Ba2MgCd3Sb4 (space group C222); SCAN; calculated bandgap: 0.00 eV
monoclinic ordered GaP₀.₈Sb₀.₂ (space group Cm); PBEsol0; calculated lowest direct band-gap energy E_dir: 2.254 eV
tetragonal Y₃Ir₂Zn (space group P4/mmm); r2SCAN meta-GGA; orientationally averaged ρλ figure of merit: 12.69 10⁻¹⁶ Ω m²; ρ_0λ within the basal plane: 10.39 10⁻¹⁶ Ω m²; ρλ figure of merit for c-axis transport: 22.80 10⁻¹⁶ Ω m²
monoclinic ordered ZnS₀.₅Te₀.₅ (space group C2); DFT-LDA; calculated bandgap: 0.78 eV [experiment: ZnS0.5Te0.5 (alloy): band gap 2.36 eV]
chalcopyrite CuAlTe₂, under biaxial strain of -0.8% in the (001) plane; PBEsol+D3 (remark: without LO-TO splitting); top zone-centre optical mode: 339 cm^-1
tetragonal TiFe₄S₄ (space group I4/m); PET-OMat-S (machine-learned potential); polycrystalline shear modulus in the Voigt-Reuss-Hill approximation: 28.93 GPa; Young's modulus (Voigt–Reuss–Hill average): 77.15 GPa; elastic modulus C11: 112.5 GPa; elastic modulus C12: 73.86 GPa; elastic modulus C13: 56.41 GPa; elastic modulus C33: 100.5 GPa
Fe2Cu3 (space group I4/mmm); AM05; magnetization M: 1.06 μB per atom
hexagonal Ti₂Sn (space group P6₃/mmc); r2SCAN+D3(BJ); formation energy per atom: -0.42 eV atom⁻¹
trigonal SbS (space group P3̄m1), +1.5% [112̄0]/[0001] shear strain; rVV10; elastic strain energy: 0.390 meV/atom; shear stress: 0.338 GPa
tetragonal ZrAuCd₂ (space group P4/mmm), in the unit cell of ZrAuIn₂; r2SCAN meta-GGA (remark: without LO-TO splitting); top zone-centre optical mode: 189 cm^-1
cubic TaMnIrAl (space group F4̄3m), +1.5% uniaxial deformation along [111]; HSE06 hybrid DFT; min. optical phonon freq. at Γ (imag. as negative): 170.4 cm^-1
tetragonal CuHf₂As₃ (space group P4̄m2); N12; calculated bandgap: 0.00 eV